Computed values

Within RPBE//rev-vdW-DF2, the reaction Ru(PhEt)(chd)* → Ru(chd)* + PhEt* on Ru(0001) precovered with 5.0 O per nm² (1.59 nm² cell, PhEt: ethylbenzene, chd: 1,3-cyclohexadiene) (remark: the clean surface's value is doubtful; DFT didn't follow the whole path; the saddle is mainly another motion than the bond's breaking) is found to have a transition-state destabilization relative to the clean surface, both energies referenced to the gas (positive = less stable) of -0.08 eV.